Calculated properties

[GGA-PBE] orthorhombic SnSi2O6 in C222, No. 21: electron effective mass m* = 0.63 mₑ
[GGA-PBEsol] tetragonal Ba2S3 in I41md, No. 109, +1.5% uniaxial strain along [001]: electron effective mass m* = 0.63 mₑ
[GGA-PBEsol] TiSi3O8 in P-4m2, +1% uniaxial strain along [001] (remark: doubtful): electron effective mass m* = 3.26 mₑ
[GGA-PBE] monoclinic GeSi2N4 in P21/m, No. 11, -0.5% uniaxial strain along [001]: electron effective mass m* = 0.42 mₑ
[optB86b-vdW] orthorhombic CdInAlO4 in Imma, No. 74, +4.5% biaxial strain in the (001) plane: electron effective mass m* = 0.20 mₑ
[GGA-PBEsol] trigonal GaYN2 in P3m1, No. 156: electron effective mass m* = 0.14 mₑ
[PBE+D3(BJ)] tetragonal Ag2PbSnSe4 in I-4, No. 82, +3.38% shear strain between [110] and [001] (remark: doubtful): electron effective mass m* = 0.44 mₑ
[GGA-PBEsol] tetragonal ordered PbHf0.5Ti0.5O3 in I4mm, No. 107 (remark: doubtful): electron effective mass m* = 0.86 mₑ
[GGA-PBEsol] rhombohedral YAlN2 in R-3m, No. 166: electron effective mass m* = 0.31 mₑ
[DFT-LDA] cubic perovskite silver tantalate: electron effective mass m* = 0.32 mₑ
[DFT-LDA] trigonal Ge2Y2Te5 in P-3m1, No. 164: electron effective mass m* = 0.17 mₑ
[GGA-PBEsol] rhombohedral K4AlTaCl12 in R-3m, No. 166, +2.4% biaxial strain in the (10-10) plane, other dimensions held (remark: doubtful): electron effective mass m* = 1.78 mₑ
[GGA-PBE] tetragonal Al3AsSb2 in P-4m2, No. 115, +2.25% uniaxial strain along [001]: electron effective mass m* = 0.10 mₑ
[r²SCAN] orthorhombic ordered Cd0.75Zn0.25Te0.5Se0.5 in Amm2, No. 38, -3.6% uniaxial strain along [001], other dimensions held: electron effective mass m* = 0.10 mₑ
[GGA-PBEsol] LaLuAl2O6 in R32: electron effective mass m* = 1.62 mₑ
[DFT-LDA] monoclinic ordered In0.5Ga0.5AlO3 in Cm, No. 8, -1.5% biaxial strain in the (010) plane: electron effective mass m* = 0.30 mₑ